Calculated properties

Cs2TlPBr6 (Fm-3m) / r2SCAN / net spin moment: 0.00 μ_B/atom
tetragonal BaMg2Ag2 (No. 129) / PBE / net spin moment: 0.00 μ_B/atom
Zr5AsP (Cc) / r2SCAN / net spin moment: 0.00 μ_B/atom
cubic Rb2NaNiF6 (No. 225) / r2SCAN+U / net spin moment: 0.30 μ_B/atom
Na2Hg3F12 (C2/m) / r2SCAN / net spin moment: 0.00 μ_B/atom
monoclinic Y4PdBr5 (No. 12) / optB86b-vdW / net spin moment: 0.00 μ_B/atom
orthorhombic Mn3Pd11 (No. 65) / PBE / net spin moment: 0.33 μ_B/atom
orthorhombic SrRh3Si2 (No. 74) / r2SCAN / net spin moment: 0.00 μ_B/atom
orthorhombic TiCuSi (No. 62) / PBE / net spin moment: 0.00 μ_B/atom
cubic Mg2NiGa (No. 216) / PBE / net spin moment: 0.00 μ_B/atom
rhombohedral Tl2Sn(BO3)2 (No. 166) / HSE06 / net spin moment: 0.00 μ_B/atom
trigonal Mg2Pd2Sn (No. 164) / r2SCAN / net spin moment: 0.00 μ_B/atom
tetragonal RbPb2Ta3O10 (No. 123) / r2SCAN+rVV10 / net spin moment: 0.00 μ_B/atom
3R-silver aluminium oxide / PBE / net spin moment: 0.00 μ_B/atom
monoclinic TiV2TcO8 (No. 12) / r2SCAN+U / net spin moment: 0.42 μ_B/atom
YIr3 (R-3m) / PBE / net spin moment: 0.00 μ_B/atom
orthorhombic V2FeBeP2 (No. 49) / r2SCAN+rVV10 / net spin moment: 0.00 μ_B/atom
trigonal sodium yttrium tetrafluoride (No. 143) / r2SCAN0 / net spin moment: 0.00 μ_B/atom
NdMnReO6 (Pna21) / r2SCAN+U (remark: 4f moments left out) / net spin moment: 0.00 μ_B/atom
EuTaO2N (Pmma) / r2SCAN / net spin moment: 1.39 μ_B/atom
MnTiO4 (Pmn21) / r2SCAN / net spin moment: 0.00 μ_B/atom
rhombohedral CrSn2TaO6 (No. 146) / r2SCAN+rVV10 / net spin moment: 0.00 μ_B/atom
orthorhombic aluminum orthoarsenate (No. 60) / r2SCAN / net spin moment: 0.00 μ_B/atom
SrBe(OH)4 (P21) / r2SCAN / net spin moment: 0.00 μ_B/atom
monoclinic MnFeVO5 (No. 15) / r2SCAN / net spin moment: 0.00 μ_B/atom
rhombohedral neodymium oxide fluoride / PBE (remark: 4f moments left out) / net spin moment: 0.00 μ_B/atom
tetragonal LiAuI2 (No. 111) / r2SCAN+D4 / net spin moment: 0.00 μ_B/atom
triclinic MnPtO4 (No. 1) / r2SCAN+rVV10 / net spin moment: 0.00 μ_B/atom
IrVO4 (Cc) / r2SCAN+rVV10 / net spin moment: 0.00 μ_B/atom
LaB2O4Cl (P-1) / PBEsol / net spin moment: 0.00 μ_B/atom
cubic CaY (No. 221) / PBE / net spin moment: 0.00 μ_B/atom
orthorhombic CaLu2MgO5 (No. 63) / PBE / net spin moment: 0.00 μ_B/atom